DFT results

When the etch step (*O)SiF3 + NH3(g) → *OH + SiF3(NH2)(g) (NH3 breaking the last Si-O back bond; once the site has reacted with 1 HF) on α-quartz SiO2(0001) with 9.7 geminal silanols per nm² (1.44 nm² cell) is calculated with rev-vdW-DF2//r2SCAN+rVV10 (remark: r2SCAN+rVV10 missed its lab check on barriers; a higher saddle may lie on the way), the intrinsic activation barrier (referenced to the adsorbed reactants) is 1.21 eV, the E_TS (relative to separated reactants) is 0.44 eV and the activation energy E_a of the reverse reaction from an intermediate is 0.67 eV.
We ran LAK ΔSCF on r2SCAN geometries on an O atom (neighbours Ga at 1.87 Å (which has 4 O), Zn at 2.02 Å (3 O), In at 2.06 Å (4 O); 2.64 Å from the defect) at an O vacancy holding one H (charge +1; as H on metal; the missing O was bonded to 2 Ga and 1 Zn; nearest metals Ga at 1.7 Å, Zn at 1.8 Å, Ga at 2.8 Å, Zn at 3.4 Å and Ga at 3.7 Å) in amorphous InGaZnO4 with a low mass density of 5.24 g cm⁻³ (remark: not checked against measurements; a learned potential made the glass; the structure isn't a minimum in HSE06; includes a lasting rearrangement of the glass; without the cell's charged background, about 0.2 eV higher per unit of positive charge) and found that its O 1s BE shift vs. mean O BE of the defect-free film is 1.03 eV.
When TiN (space group Fm-3m, cubic) (under equibiaxial tensile strain in the (110) plane, relaxed along the normal) is calculated with RPBE, the in-plane Cauchy stress (σ_1 + σ_2)/2 under 0.8% biaxial strain is 4.35 GPa, the in-plane Cauchy stress (σ_1 + σ_2)/2 under 2% biaxial strain is 10.3 GPa, the in-plane Cauchy stress (σ_1 + σ_2)/2 under 4% biaxial strain is 19.0 GPa, the in-plane Cauchy stress (σ_1 + σ_2)/2 under 6% biaxial strain is 26.4 GPa and the in-plane Cauchy stress (σ_1 + σ_2)/2 under 8% biaxial strain is 32.9 GPa.
We ran ωB97M-V without VV10//ωB97X-D3(BJ) on gaseous Ir(acac)3 (name: tris(acetylacetonato)iridium) (remark: not checked against measurements) and found that its rotationally averaged electronic polarisability in the static limit is 37.6 Å3.